DFT results

Q: What does r2SCAN meta-GGA give for interstitial C at the coincidence interface of B20 CoSi(001) with Ta-terminated WC-type TaN(0001) (most stable site, one solute atom per 1.54 nm², matched at 8:21 surface cells, rotated by 0°, TaN strained by -0.5% and -1.5%) (remark: an idealized interface, with no sites tried inside the TaN; the host has moments that may be an artifact; the interface was relaxed in a higher electronic state)?
A: The shortest C-Co distance from the solute is 1.89 Å, the shortest C-Si distance from the solute is 2.00 Å, the shortest C-Ta distance from the solute is 2.09 Å, the atoms-in-molecules (AIM) charge of the C solute atom is -1.66 e, the on-site moment of the C solute by Hirshfeld population analysis is 0.00 μ_B and the Voronoi volume of the C solute is 9.1 Å3.